[r2SCAN+U+rVV10] MnI₂ (manganese(II) iodide) in Pbcn: largest atomic moment = 4.59 μB, magnetisation = 0.00 T, lead of parallel spins over the best other order = -25.6 meV per magnetic atom; vs lab value: MnI2 (trigonal, P-3m1): ordered moment 4.6 μB (for Mn, 1.3 K)
[DFT-r2SCAN] K3VO3S in P21/m: share of O p in the valence edge = 20 %
[r2SCAN+rVV10] LuAgTe₂ in P2/m: density = 7.38 g/cm³, energy above competing phases = 33 meV/atom, cohesive energy = 4.13 eV/atom; vs lab value: LuAgTe2 (trigonal, CuScS2 type, P3m1): density 8.06 g/cm³ (X-ray)
[r2SCAN+rVV10] Cr₃SBr₇ in P3m1: energy of formation = -1.1 eV/atom
[r2SCAN+rVV10] CaBi₂S₃Br₂ in R3̄m: volume = 28 Å³/atom
[DFT-HSE06] CsRb₂BiF₆ in R3: theoretical band gap = 6.2 eV
[DFT-r2SCAN] Zn₂GaCr₃O₈ in R3̄m: net moment = 0.0 μB/atom
[HSEsol] K₂AgBi in Cmcm: theoretical band gap = 1.3 eV